At the HSE06 level, an O vacancy near the interface of amorphous SiO2 on amorphous InGaZnO4 (model 2) (2.1 Å into the amorphous InGaZnO4 from interface 2) (remark: one site in one model; one charge is only metastable; a lower structure may be missing; this method missed its lab check) shows an E_t − E_v (+2/+1), a-InGaZnO4 of 4.22 eV.
At the r2SCAN level, O-deficient site (V_O) with 2 H added, close to the a-Al2O3/a-InGaZnO4 interface (6.6 Å from interface 2 on the amorphous InGaZnO4 side) (remark: one site in one model; one charge is only metastable; the passivant doesn't stay bonded at the defect; a nearby site is lower; a lower state of another sort isn't counted; includes a wider rearrangement of the stack; an unsure charge correction; the same calculation in HSE06 missed its lab check) shows an E_t − E_v (+4/+3), a-InGaZnO4 of 2.68 eV.